Relaxed structures from a DFT study of Al on In's site at the In core of the 90° Shockley partial in InP (F-43m)

They can include metastable forms and reference structures, such as a clean host or a free molecule. Learned potentials proposed many of the starting structures, and made any amorphous part.

The defect in the dipole's cell (AlIn287P288, charge +2), relaxed in r2SCAN:
576
Lattice="20.4103 -20.5032 0.021 22.9027 20.5032 -0.0398 0 0 16.707" pbc="T T T"
P 11.42 -10.672 0.019
P 18.676 -10.676 0.006
In 21.09 -9.822 0.005
P 21.138 -7.263 0.01
P 28.306 -7.267 0.006
In 8.963 -6.377 0.012
In 23.547 -6.398 0.006
In 30.704 -6.428 0.028
P 30.782 -3.863 0.013
P 37.696 -3.927 -0.002
P 8.878 -3.805 0.005
P 16.484 -3.84 -0.001
P 23.693 -3.838 0.004
In 18.933 -2.986 0.005
In 26.101 -2.961 -0.005
P 3.6 -0.438 0.01
P 19.342 -0.449 -0.008
In 8.252 0.497 0.009
P 36.882 2.937 -0.011
P 22.07 2.989 -0.004
P 15.021 3.11 0.013
In 17.4 3.913 0.014
In 24.49 3.864 -0.009
P 24.601 6.42 -0.004
P 31.885 6.357 0.037
P 17.448 6.451 0.015
In 34.308 7.246 -0.01
In 12.672 7.273 -0.003
In 19.843 7.289 0.002
In 27.023 7.265 0
P 12.654 9.806 -0.004
P 19.847 9.838 0.007
P 27.058 9.828 -0.008
In 15.051 10.637 0.04
In 22.243 10.696 -0.009
In 29.477 10.681 0.004
P 22.189 13.255 -0.017
P 29.451 13.251 -0.02
In 17.396 14.03 -0.002
In 24.594 14.104 -0.025
In 31.867 3.777 0.112
P 15.01 13.182 0.092
In 14.581 0.599 0.229
In 33.185 -3.086 0.29
P 33.933 -0.614 0.901
In 12.097 0.604 1.507
P 36.008 -0.627 1.737
P 12.761 -3.721 1.941
In 12.676 -6.309 2.034
P 30.045 -0.498 2.01
In 25.379 0.444 1.997
In 40.863 0.451 2.018
P 11.444 3.035 2.046
In 6.746 3.921 2.047
In 9.07 7.294 2.041
In 23.23 17.511 2.039
P 22.868 20.061 2.007
P 17.633 -17.505 2.08
In 20.041 -16.646 2.081
P 19.917 -14.093 2.086
P 27.088 -14.046 2.066
In 15.031 -13.266 2.095
In 22.32 -13.238 2.085
P 15.037 -10.685 2.094
P 22.288 -10.683 2.089
P 29.455 -10.674 2.082
In 31.864 -9.888 2.098
In 10.216 -9.773 2.112
In 17.464 -9.823 2.096
In 24.685 -9.818 2.09
P 31.847 -7.354 2.099
P 17.517 -7.255 2.105
P 24.721 -7.265 2.092
P 10.236 -7.182 2.099
In 19.945 -6.404 2.099
In 27.121 -6.421 2.089
P 27.225 -3.864 2.082
P 5.237 -3.817 2.096
P 20.096 -3.842 2.107
In 36.516 -3.139 2.101
In 22.523 -2.968 2.089
In 29.621 -3.039 2.097
In 7.656 -2.921 2.126
In 15.291 -2.934 2.072
P 15.916 -0.446 2.144
P 22.933 -0.427 2.065
In 4.815 0.439 2.097
In 18.29 0.431 2.122
P 4.4 2.978 2.058
P 18.517 2.985 2.098
P 25.706 2.99 2.067
In 35.546 3.719 2.076
In 28.163 3.821 2.074
In 20.911 3.859 2.092
In 13.805 3.958 2.073
P 35.51 6.316 2.065
P 21.01 6.414 2.091
P 28.243 6.389 2.082
P 13.851 6.485 2.098
In 30.677 7.233 2.129
In 16.259 7.275 2.105
In 23.412 7.282 2.087
P 16.252 9.816 2.122
P 23.441 9.841 2.083
P 30.708 9.817 2.092
In 18.644 10.668 2.097
In 25.852 10.696 2.08
P 18.59 13.219 2.095
P 25.818 13.26 2.067
In 20.976 14.088 2.074
In 28.233 14.121 2.072
P 20.844 16.645 2.052
In 34.228 -6.533 2.227
P 7.283 -0.37 2.182
P 33.035 2.882 2.25
P 34.167 -3.997 2.412
In 32.35 0.415 2.651
P 12.332 -0.437 3.867
P 39.573 -0.436 4.035
In 28.822 0.426 4.043
In 37.089 0.429 3.983
In 11.637 -2.901 4.098
P 3.55 -0.45 4.122
P 26.434 -0.441 4.139
In 1.14 0.436 4.122
P 14.936 2.973 4.136
P 36.855 2.972 4.144
P 7.886 3.106 4.134
In 39.293 3.843 4.122
In 10.269 3.959 4.13
P 10.265 6.492 4.128
P 24.442 16.646 4.131
In 19.641 17.527 4.127
P 21.231 -17.519 4.169
In 23.623 -16.654 4.17
P 16.278 -14.099 4.178
P 23.51 -14.104 4.173
In 18.699 -13.244 4.174
In 25.898 -13.237 4.172
P 11.423 -10.684 4.19
P 18.678 -10.683 4.18
P 25.856 -10.692 4.177
In 28.252 -9.863 4.173
In 13.835 -9.77 4.174
In 21.092 -9.829 4.179
P 21.139 -7.27 4.183
P 28.251 -7.326 4.18
P 13.861 -7.182 4.158
In 30.662 -6.587 4.192
In 16.313 -6.368 4.19
In 23.545 -6.403 4.18
In 9.029 -6.253 4.187
P 30.641 -4.066 4.17
P 37.707 -3.901 4.202
P 16.43 -3.803 4.205
P 23.683 -3.847 4.177
P 9.066 -3.641 4.184
In 3.939 -2.996 4.169
In 18.901 -2.967 4.192
In 26.09 -2.989 4.17
In 14.724 0.404 4.217
In 21.788 0.437 4.189
P 29.355 2.944 4.186
P 22.088 2.987 4.176
In 17.326 3.839 4.175
In 24.507 3.855 4.161
P 31.88 6.348 4.241
P 17.416 6.394 4.19
P 24.617 6.417 4.168
In 34.31 7.231 4.16
In 12.663 7.302 4.182
In 19.812 7.254 4.179
In 27.037 7.276 4.167
P 12.647 9.836 4.182
P 19.832 9.808 4.18
P 27.081 9.846 4.163
In 15.057 10.623 4.218
In 22.228 10.677 4.171
In 29.503 10.721 4.171
P 22.178 13.235 4.161
P 29.511 13.306 4.152
In 17.398 14.048 4.189
In 24.579 14.089 4.152
P 19.353 -0.435 4.255
In 8.371 0.591 4.34
In 31.85 3.768 4.332
P 15.03 13.159 4.268
In 32.927 -3.121 4.492
P 32.25 -0.633 5.13
In 10.846 0.596 5.641
P 30.171 -0.632 5.952
P 36.128 -0.5 6.13
In 40.813 0.435 6.129
P 5.2 -3.859 6.246
In 29.583 -3.126 6.244
In 7.605 -2.939 6.239
P 6.976 -0.448 6.235
In 4.614 0.43 6.249
P 4.382 2.984 6.242
P 11.443 3.037 6.177
In 6.745 3.901 6.235
In 13.832 3.867 6.229
In 28.127 3.85 6.248
P 13.843 6.418 6.248
In 9.065 7.297 6.221
P 25.801 13.235 6.238
In 20.972 14.092 6.245
In 28.214 14.088 6.232
P 20.833 16.651 6.219
In 23.219 17.517 6.214
P 22.845 20.068 6.157
P 17.603 -17.516 6.254
In 20.018 -16.657 6.255
P 19.905 -14.102 6.265
P 27.086 -14.059 6.27
In 15.071 -13.216 6.268
In 22.311 -13.247 6.263
P 22.281 -10.691 6.269
P 29.453 -10.668 6.265
P 15.05 -10.645 6.264
In 31.858 -9.866 6.293
In 10.217 -9.78 6.276
In 17.479 -9.811 6.267
In 24.679 -9.829 6.266
P 17.526 -7.25 6.268
P 24.709 -7.277 6.271
P 31.847 -7.33 6.304
P 10.233 -7.19 6.269
In 27.112 -6.454 6.275
In 19.952 -6.403 6.271
In 12.669 -6.306 6.27
P 27.191 -3.901 6.269
P 20.098 -3.846 6.273
P 12.735 -3.717 6.282
In 22.525 -2.977 6.269
In 36.509 -3.047 6.274
In 15.243 -2.922 6.314
P 22.931 -0.437 6.284
In 18.113 0.434 6.327
In 25.345 0.457 6.258
P 18.486 2.975 6.268
P 25.685 3 6.262
In 20.895 3.841 6.259
In 35.641 3.844 6.275
P 21.001 6.4 6.265
P 28.232 6.41 6.263
P 35.56 6.404 6.25
In 16.239 7.253 6.277
In 23.406 7.264 6.255
In 30.663 7.257 6.305
P 16.245 9.799 6.303
P 23.434 9.823 6.256
P 30.702 9.832 6.266
In 18.639 10.65 6.268
In 25.845 10.673 6.25
P 18.594 13.2 6.267
In 34.24 -6.523 6.371
P 15.644 -0.383 6.446
P 33.222 2.94 6.43
P 34.193 -3.981 6.487
In 33.847 0.464 6.82
P 10.565 -0.429 8.028
In 29.124 0.434 8.195
In 37.365 0.403 8.165
In 10.287 3.932 8.243
P 21.22 -17.52 8.347
In 23.61 -16.65 8.343
In 25.897 -13.202 8.346
P 8.856 -3.828 8.337
In 3.952 -3.007 8.335
In 26.101 -2.963 8.35
In 11.267 -2.902 8.268
P 3.492 -0.467 8.343
P 39.754 -0.453 8.269
P 26.636 -0.435 8.268
In 1.073 0.428 8.322
In 8.181 0.429 8.27
P 36.881 2.936 8.343
P 7.942 2.99 8.294
P 29.391 2.974 8.314
P 15 3.096 8.345
In 24.484 3.86 8.348
In 39.293 3.854 8.318
P 10.26 6.463 8.301
In 34.309 7.247 8.343
In 12.665 7.268 8.325
P 12.652 9.803 8.343
P 27.052 9.819 8.346
In 22.236 10.687 8.344
P 22.179 13.244 8.336
P 29.44 13.235 8.329
In 24.581 14.091 8.325
P 24.446 16.649 8.304
In 19.64 17.494 8.317
P 16.281 -14.09 8.358
P 23.515 -14.096 8.353
In 18.7 -13.236 8.356
P 11.419 -10.67 8.371
P 18.676 -10.676 8.358
P 25.879 -10.657 8.357
In 13.838 -9.785 8.36
In 21.09 -9.823 8.357
In 28.284 -9.828 8.361
P 21.138 -7.263 8.362
P 28.307 -7.274 8.365
P 13.881 -7.205 8.351
In 8.95 -6.39 8.354
In 16.33 -6.394 8.362
In 23.547 -6.399 8.36
In 30.704 -6.43 8.382
P 30.783 -3.866 8.367
P 37.695 -3.927 8.351
P 16.47 -3.836 8.368
P 23.694 -3.839 8.357
In 18.921 -2.987 8.368
P 19.314 -0.447 8.389
In 21.735 0.438 8.353
P 22.062 2.984 8.356
In 17.382 3.899 8.357
P 17.44 6.44 8.366
P 24.596 6.414 8.351
P 31.885 6.357 8.39
In 19.835 7.28 8.354
In 27.018 7.257 8.354
P 19.84 9.829 8.36
In 15.048 10.636 8.389
In 29.472 10.67 8.356
P 15.008 13.181 8.445
In 17.395 14.029 8.35
In 31.868 3.777 8.465
In 33.186 -3.086 8.644
In 14.561 0.587 8.586
P 33.936 -0.615 9.254
In 12.033 0.656 9.793
P 36.01 -0.629 10.092
P 12.716 -3.653 10.336
P 11.447 3.085 10.327
In 6.759 3.901 10.343
P 17.628 -17.507 10.436
In 20.034 -16.646 10.438
P 19.914 -14.094 10.442
P 27.093 -14.067 10.426
In 15.03 -13.266 10.447
In 22.316 -13.237 10.438
P 15.037 -10.684 10.445
P 22.287 -10.683 10.443
P 29.458 -10.701 10.446
In 31.862 -9.897 10.447
In 17.465 -9.826 10.449
In 24.685 -9.819 10.443
P 24.722 -7.267 10.445
P 10.234 -7.181 10.444
In 27.123 -6.424 10.445
In 12.66 -6.262 10.408
P 27.228 -3.867 10.435
P 5.202 -3.848 10.442
In 22.524 -2.971 10.442
In 15.264 -2.943 10.438
P 7.132 -0.465 10.406
P 30.049 -0.5 10.362
P 22.934 -0.43 10.422
In 4.67 0.429 10.398
In 25.38 0.443 10.351
In 40.85 0.448 10.386
P 4.401 2.98 10.409
P 25.706 2.989 10.422
In 35.545 3.718 10.43
In 20.893 3.85 10.448
In 28.162 3.82 10.428
In 13.813 3.984 10.395
P 35.509 6.316 10.419
P 20.999 6.405 10.446
P 28.243 6.388 10.436
P 13.848 6.503 10.438
In 9.083 7.261 10.404
In 23.402 7.272 10.441
P 23.432 9.831 10.436
P 30.708 9.816 10.445
In 25.842 10.682 10.432
P 18.587 13.218 10.449
P 25.802 13.244 10.419
In 20.973 14.085 10.428
In 28.216 14.092 10.419
P 20.839 16.641 10.407
In 23.224 17.507 10.393
P 22.851 20.056 10.388
In 10.218 -9.774 10.463
P 31.846 -7.362 10.452
P 17.518 -7.258 10.458
In 19.946 -6.408 10.452
P 20.098 -3.847 10.46
In 36.516 -3.142 10.455
In 7.63 -3.012 10.459
In 29.623 -3.04 10.451
In 18.22 0.429 10.51
P 18.49 2.979 10.453
In 30.677 7.232 10.483
In 16.259 7.279 10.452
P 16.25 9.818 10.474
In 18.642 10.667 10.45
In 34.227 -6.537 10.58
P 15.815 -0.441 10.56
P 33.035 2.882 10.603
P 34.167 -4 10.766
In 32.353 0.414 11.004
In 37.085 0.427 12.341
P 39.569 -0.438 12.403
P 11.965 -0.262 12.407
In 28.827 0.426 12.394
P 21.237 -17.52 12.524
In 23.626 -16.65 12.521
P 16.277 -14.103 12.529
P 23.508 -14.103 12.527
In 18.696 -13.246 12.529
In 25.895 -13.24 12.52
P 11.422 -10.682 12.544
P 18.678 -10.687 12.532
P 25.857 -10.696 12.53
In 28.255 -9.872 12.528
In 13.834 -9.771 12.522
In 21.091 -9.831 12.531
P 21.141 -7.274 12.534
P 28.251 -7.334 12.534
P 13.863 -7.18 12.504
In 30.662 -6.591 12.546
In 16.317 -6.373 12.544
In 23.546 -6.404 12.531
In 9.025 -6.287 12.536
P 30.641 -4.07 12.524
P 23.686 -3.849 12.528
P 9.048 -3.671 12.524
In 3.939 -3.008 12.524
In 18.903 -2.974 12.543
In 26.092 -2.988 12.521
In 11.58 -2.834 12.497
P 3.559 -0.456 12.507
P 26.441 -0.442 12.488
In 1.138 0.433 12.496
In 21.781 0.435 12.539
In 7.842 0.66 12.496
P 29.356 2.945 12.539
P 14.897 2.999 12.488
P 22.081 2.984 12.527
P 36.853 2.97 12.499
P 7.934 3.139 12.491
In 17.313 3.838 12.532
In 39.29 3.84 12.478
In 10.37 3.881 12.458
In 24.502 3.853 12.513
P 10.272 6.422 12.501
P 17.404 6.393 12.543
P 24.613 6.415 12.521
In 34.31 7.231 12.514
In 12.658 7.293 12.53
In 19.806 7.251 12.534
In 27.034 7.272 12.52
P 12.64 9.826 12.536
P 19.828 9.805 12.534
P 27.077 9.842 12.516
In 22.225 10.674 12.526
In 29.499 10.714 12.525
P 22.175 13.233 12.516
P 29.501 13.299 12.504
In 17.395 14.044 12.543
In 24.577 14.085 12.506
P 24.44 16.644 12.487
In 19.639 17.525 12.483
P 37.705 -3.904 12.557
P 16.433 -3.808 12.556
P 19.343 -0.439 12.606
In 14.561 0.452 12.587
P 31.88 6.349 12.595
In 15.053 10.616 12.57
P 15.026 13.153 12.622
In 31.85 3.769 12.686
In 32.926 -3.124 12.845
P 32.25 -0.635 13.483
P 30.172 -0.633 14.305
P 36.123 -0.502 14.486
In 40.822 0.435 14.491
Al 11.412 0.677 14.462
P 22.86 20.069 14.533
P 17.608 -17.516 14.608
In 20.023 -16.658 14.611
P 19.904 -14.103 14.619
P 27.093 -14.052 14.618
In 15.072 -13.222 14.618
In 22.308 -13.246 14.619
P 15.053 -10.654 14.608
P 22.279 -10.691 14.622
P 29.458 -10.684 14.618
In 31.859 -9.87 14.65
In 10.218 -9.781 14.633
In 17.48 -9.817 14.619
In 24.676 -9.827 14.616
P 17.533 -7.257 14.617
P 24.708 -7.276 14.622
P 10.234 -7.188 14.627
In 27.11 -6.451 14.624
In 19.957 -6.407 14.622
In 12.674 -6.318 14.614
P 20.107 -3.852 14.62
P 27.19 -3.898 14.621
P 5.214 -3.842 14.606
P 12.748 -3.724 14.61
In 29.583 -3.126 14.596
In 7.64 -2.995 14.588
In 22.531 -2.979 14.619
In 36.508 -3.049 14.629
P 7.139 -0.444 14.617
P 22.944 -0.44 14.623
In 4.684 0.436 14.601
In 25.354 0.458 14.605
P 4.406 2.985 14.588
P 11.46 2.99 14.593
P 18.478 2.978 14.621
P 25.688 3.001 14.612
In 20.891 3.842 14.611
In 35.639 3.843 14.629
In 6.757 3.918 14.626
In 13.874 3.895 14.616
In 28.128 3.852 14.6
P 13.833 6.433 14.61
P 21 6.401 14.618
P 28.233 6.411 14.617
P 35.558 6.403 14.604
In 9.08 7.279 14.583
In 16.241 7.255 14.636
In 23.407 7.267 14.608
P 23.437 9.828 14.61
P 30.702 9.834 14.621
In 18.639 10.651 14.623
In 25.849 10.68 14.605
P 18.595 13.201 14.621
P 25.809 13.244 14.593
In 20.974 14.093 14.601
In 28.223 14.095 14.589
P 20.838 16.653 14.575
In 23.225 17.518 14.573
P 31.846 -7.334 14.658
In 34.239 -6.526 14.725
In 15.255 -2.917 14.661
In 18.091 0.436 14.665
In 30.664 7.259 14.659
P 16.243 9.799 14.658
P 34.191 -3.984 14.841
P 15.604 -0.367 14.763
P 33.22 2.939 14.784
In 33.843 0.464 15.174
P 10.627 -0.429 16.361
In 29.124 0.434 16.548
In 37.362 0.405 16.517
In 11.311 -2.95 16.608
P 39.751 -0.453 16.622
P 26.636 -0.434 16.62
P 21.235 -17.521 16.695
In 23.624 -16.653 16.703
P 16.281 -14.089 16.711
P 23.518 -14.099 16.702
In 18.7 -13.237 16.711
In 25.894 -13.194 16.699
P 25.877 -10.651 16.703
In 13.844 -9.804 16.705
In 28.281 -9.819 16.704
P 13.895 -7.229 16.683
In 16.337 -6.398 16.707
In 3.974 -2.99 16.706
In 1.145 0.43 16.673
In 21.755 0.441 16.687
P 7.95 3.033 16.68
P 29.39 2.974 16.667
In 10.314 3.926 16.694
In 39.295 3.855 16.671
P 10.273 6.455 16.665
P 24.467 16.664 16.659
In 19.642 17.494 16.67
